Simulation summary

## bare monoclinic ZrO2(-111), F atom (bonded to N; one of 3 alike) of intact adsorbed NF3, coverage 0.75 per nm²
r²SCAN on r²SCAN+rVV10 geometries results
remark: at best metastable, as a reacted form is lower
Bader charge of F (ground state): -0.29 e

## monoclinic HfO2(001) between Ti3AlC(001) electrodes, added F atom (bonded to 2 Hf at 2.08 Å with an angle of 142°; 2.7 Å into the monoclinic HfO2(001) from the electrode's outer plane) at F on O's site (2.7 Å into the monoclinic HfO2(001) from the electrode's outer plane) in a stack
r²SCAN results
remark: one small model of the interface; atoms move off their sites; the stack's own moments are left out
Bader charge of F (ground state): -0.84 e
gain of electrons on the atom with a core hole (in the bands within about 1 eV of the Fermi level): -0.01

## clean monoclinic HfO2(001) surface, F atom (bonded to W, and to Hf of the surface; F-W 2.15 Å, F-surface Hf 2.13 Å) of intact adsorbed WF6, coverage 0.95 per nm²
r²SCAN on r²SCAN+rVV10 geometries results
remark: the surface is metastable, as it has a lower form; at best metastable, as a reacted form is lower; a bond of the surface opens
Bader charge of F (ground state): -0.72 e
Bader charge of F (with the core hole, counting its charge): -0.01 e
adsorbate's gain of Bader electrons with the core hole (which overstates the charge transfer): 0.19

## additional F atom in a-Ta4N, in one cell, at the most stable site, with nearby atoms Ta 2.04, Ta 2.35, Ta 2.40 Å away
r²SCAN results
remark: a learned potential made the glass
Bader charge of F: -0.79 e
rough partial volume of F: 4.6 Å³
largest displacement of a host atom (one of N): 0.55 Å

## fluorinated wurtzite ZnO(10-10), with 11.9 F per nm², F atom (bonded to Mo, and to 2 Zn of the surface) of intact adsorbed MoF6, coverage 0.75 per nm²
r²SCAN on r²SCAN+rVV10 geometries results
remark: the surface is metastable, as it has a lower form; partly dissociated, with a bond stretched by over 18%; at best metastable, as a reacted form is lower; a bond of the surface opens
Bader charge of F (ground state): -0.75 e
Bader charge of F (with the core hole, counting its charge): -0.07 e
adsorbate's gain of Bader electrons with the core hole (which overstates the charge transfer): 0.31

## GaN(10-10), with one F on each top Ga and one H on each top N, surface F atom (bonded to Hf of the adsorbate; accepting an H bond from N; 0.8 Å above the adsorbate-free surface's top heavy atom) beside reacted HfCl4 (turned into Cl4FHf (with F from the slab, on F and Ga)), coverage 1.01 per nm²
r²SCAN on r²SCAN+rVV10 geometries results
remark: other products may be lower
Bader charge of F (ground state): -0.73 e
Bader charge of F (with the core hole, counting its charge): 0.01 e